First-principles data

V_Ga close to the coherent Al$_{0.25}$Ga$_{0.75}$N/GaN(0001) heterointerface, Al$_{0.25}$Ga$_{0.75}$N strained to GaN, 3.6 Å into GaN from interface 1, Ga-face GaN (0001) / Al$_{0.25}$Ga$_{0.75}$N, 4-fold N coordination; HISS (remark: one site in one model; a metastable level in HSE06; a broken-symmetry spin state; the same calculation in HSE06 missed its lab check); +1/0 trap level above the GaN valence band edge: 1.32 eV
Si₂=O• centre in place of the Si₂=N• dangling bond near the interface of Si$_3$N$_4$ on the polar faces of GaN, 2.5 Å deep in a-Si$_3$N$_4$ on N-face GaN (000-1), interface 2; TASK (remark: one site in one model; one charge is only metastable; the same calculation in HSE06 missed its lab check); -1/-2 trap level above the GaN valence band edge: 3.61 eV
N_O substitutional defect near the Al$_2$SiO$_5$/GaN(0001) interface, interface 1: amorphous Al$_2$SiO$_5$ on the (0001) Ga-terminated face of GaN, site 0.8 Å into the Al$_2$SiO$_5$, bonded to 2 Al + 1 Ga; HSE06 (remark: one site in one model; this method missed its lab check); 0/-1 trap level above the GaN valence band edge: 2.15 eV; depth of the (0/-1) level below the GaN conduction band minimum: 1.06 eV; ε(0/-1) − E$_{VBM}$, a-Al$_2$SiO$_5$: 2.94 eV; trap level (0/-1) below E$_C$ of a-Al$_2$SiO$_5$: 2.77 eV
an O vacancy near the interface of Al2O3 on GaN(0001), 1.1 Å into the amorphous Al2O3 from interface 2, the N face, (000-1), of GaN against Al2O3; r²SCAN (remark: one site in one model; one charge is only metastable; the defect moves or rebonds away from this site; the same calculation in HSE06 missed its lab check); -1/-2 trap level above the GaN valence band edge: 3.43 eV
V_Al near the interface of coherently strained Al$_{0.5}$Ga$_{0.5}$N on GaN(0001), Al$_{0.5}$Ga$_{0.5}$N side of interface 2, which is the N-polar (000-1) face of GaN, 1.0 Å in, 4 N nearest neighbours; HISS (remark: one site in one model; a metastable level in HSE06; the defect moves or rebonds away from this site; a broken-symmetry spin state; the same calculation in HSE06 missed its lab check); +2/+1 trap level above the GaN valence band edge: 0.36 eV
an O vacancy near the interface of HfO2 on GaN(0001), 3.5 Å into the amorphous HfO2 from interface 2, the N face, (000-1), of GaN against HfO2, at a site bonded to 4 Hf; HISS (remark: one site in one model; one charge is only metastable; the glass itself may hold the carrier; includes a wider rearrangement of the stack; a nearby site is lower; a lower state of another sort isn't counted; not converged with the cell's size; a lower structure may be missing; the same calculation in HSE06 missed its lab check); +2/0 trap level above the GaN valence band edge: 4.60 eV